- trigonal ZrMo2S8 (P-3m1): rVV10 formation energy -0.65 eV per atom
- tetragonal FeSi2 (P4_2/mnm): PBEsol formation energy -0.25 eV per atom; vs measured: FeSi2 (β-lebeauite, Cmce): formation enthalpy = -19.4 kcal/mol (298 K)
- cubic ZnTa2N4 (Fd-3m): MACE-MPA-0 (machine-learned potential) formation energy -0.84 eV per atom
- Ti4WCo5 (P4/mmm): SevenNet-0 (machine-learned potential) formation energy -0.30 eV per atom
- Cr3Fe3Ir2N2 (Fmmm): PET-OMat-S (machine-learned potential) formation energy -0.19 eV per atom
- Sr3Ga2SnGe (Imm2): PBEsol formation energy -0.62 eV per atom
- tetragonal BaMgTl3 (I-4m2): r²SCAN formation energy -0.32 eV per atom
- GaAl3P3As (P3m1): SevenNet-l3i5 (machine-learned potential) formation energy -0.55 eV per atom
- rhombohedral Cu3Pd (R-3m): RPA@PBEsol (remark: doubtful: it includes the strain energy of another functional's geometry) formation energy -0.02 eV per atom
- trigonal ordered Cd0.5Zn0.5S0.75Te0.25 (P3m1): mBEEF formation energy -0.65 eV per atom
- orthorhombic In3AlNSb3 (Amm2): HSE06 formation energy 0.05 eV per atom
- orthorhombic SiTe (Cmc2_1): SG4 (remark: doubtful: it includes the strain energy of another functional's geometry) formation energy 0.04 eV per atom
- Ga4AlN3Sb2 (R3m): r²SCAN+SOC formation energy -0.40 eV per atom
- trigonal Pb6S3Se2Te (P3m1): HSE06 formation energy -0.43 eV per atom
- hexagonal Cr3N (P6_322): PET-OMat-S (machine-learned potential) formation energy -0.29 eV per atom
- Ca2IrCuC (P4/mmm): SOGGA formation energy -0.04 eV per atom
- TeO2 (Pmc21): SevenNet-0+D3(BJ) (machine-learned potential) formation energy -1.08 eV per atom; vs measured: TeO2 (P41212): formation enthalpy = -77.1 kcal/mol (298 K)
- Zn4SnTe5 (R-3m): LDA (remark: doubtful: it includes the strain energy of another functional's geometry) formation energy -0.16 eV per atom
- trigonal ordered In0.5Ga1.5Sb (P-3m1): PBEsol formation energy 0.03 eV per atom
- monoclinic K3LaTb2S6 (C2/m): MACE-MPA-0 (machine-learned potential) formation energy -1.91 eV per atom
- trigonal SrMgCu2Cd2 (P-3m1): PBEsol formation energy -0.11 eV per atom
- WMo2O8 (P-3m1): rVV10 formation energy -2.10 eV per atom
- Ti2AuC (R-3m): SOGGA formation energy -0.69 eV per atom
- monoclinic SrPb2Br5Cl (Cm): AM05 (remark: doubtful: it includes the strain energy of another functional's geometry) formation energy -1.38 eV per atom
- tetragonal Mg4PdIn (I422): revTPSS (remark: doubtful: it includes the strain energy of another functional's geometry) formation energy -0.25 eV per atom
- Cd2Si (Fm-3m): PET-OMAD-S (machine-learned potential) formation energy 0.19 eV per atom
- rhombohedral Na2GeTeO6 (R-3): PBEsol formation energy -1.47 eV per atom
- tetragonal Ba2AlNbO6 (P4/mmm): r²SCAN formation energy -3.17 eV per atom
- orthorhombic Au3In (Pmm2): HSE06 (remark: doubtful: it includes the strain energy of another functional's geometry) formation energy -0.12 eV per atom
- BaZrS3 (C2/m): PET-OMAD-S (machine-learned potential) formation energy -1.84 eV per atom
- A15 Zr3Au: WC (remark: doubtful: it includes the strain energy of another functional's geometry) formation energy -0.39 eV per atom
- tetragonal Rh2PtAl3 (P4/mmm): optB88-vdW formation energy -1.01 eV per atom